## TaTiN2 [P4/mmm], (001) biaxial strain, ε = +1.6%
revPBE results
density of states within about 0.2 eV of the Fermi level: 0.463 states/eV per atom
mean Fermi velocity: 8.071 10⁵ m/s
mean in-plane stress, positive in tension: 10.48 GPa